bare Ru(0001), reaction C6H17N2Si* + H2 → SiMe2(NMe2)2 + H* at a full inhibitor layer of bis(dimethylamino)dimethylsilane (bound by SiMe2(NMe2)2 → SiC6H17N2* + ½ H2; 1.9 per nm²), 1.57 nm² cell, gas at 10 Pa by transition-state theory on r²SCAN+rVV10 (remark: this method missed its lab check on layers' densities and losses; the loss may only thin the layer; the reference surface relaxed to a lower form) -> lg(r_net / s⁻¹) per site, competing pathways excluded, T = 150 °C -0.1, lg(r_net / s⁻¹) per site, competing pathways excluded, T = 250 °C 0.6, lg(r_net / s⁻¹) per site, competing pathways excluded, T = 350 °C 1.1, lg(r_net / s⁻¹) per site, competing pathways excluded, T = 450 °C 1.4
amorphous Al2O3 with 7.2 OH/nm², reaction O-H* + MoO2Cl2 → O-MoO2Cl* + HCl at a full inhibitor layer of chlorotrimethylsilane (bound by SiMe3Cl + H* → SiC3H9* + HCl; 2.7 per nm²), 1.11 nm² surface unit cell, gas-phase pressure of 10 Pa by transition-state theory on HSE06-D3(BJ)//r²SCAN+rVV10 (remark: not checked against measurements; one patch of a glass that a learned potential made; the slab has a lower form; with estimated vibrations) -> lg(r_net / s⁻¹) per site, competing pathways excluded, T = 250 °C -1.0, lg(r_net / s⁻¹) per site, competing pathways excluded, T = 400 °C -1.1, lg(r_net / s⁻¹) per site, competing pathways excluded, T = 550 °C -1.1